Simulation summary

r²SCAN gives tetragonal Na<sub>4</sub>AgCl<sub>5</sub> (I4/m) an electronic contribution to the dielectric constant from r2SCAN of 2.78.

r²SCAN predicts that monoclinic Mg<sub>3</sub>Al<sub>2</sub>N<sub>4</sub> (C2/c) has an electronic contribution to the dielectric constant from r2SCAN of 4.45.

r²SCAN gives pseudowollastonite-type SrGeO3 (C2/c) an electronic contribution to the dielectric constant from r2SCAN of 2.88.

r²SCAN gives tetragonal Cd<sub>5</sub>OS<sub>4</sub> (I-4m2) an electronic contribution to the dielectric constant from r2SCAN of 5.72.